First-principles data

TASK on r²SCAN geometries run on MgZnO2 (Pmc2₁) with 6.25% Sn substitution for Mg (1.3×10²¹ cm⁻³), ordered alloy, neutral dopants in a periodic supercell, undoped r2SCAN lattice parameters, without SOC (remark: not checked against measurements; the conduction band edge is ill-defined) finished: doping-induced shift of the lowest level of the split conduction band edge = -2.283 eV, spectral weight carried by the lowest level arising from the conduction-band-edge splitting = 21 %, energy of the second-lowest split conduction-band-edge level in the doped crystal relative to the undoped edge = 0.423 eV, CB-edge spectral weight in the 2nd-lowest split level = 76 %
CCSD(T)//ωB97X-D3(BJ) run on gas-phase dissociative electron attachment e⁻ + BPhCl2 → BCl2⁻ + Ph (remark: not checked against measurements) finished: thermochemical threshold at 0 K = 3.69 eV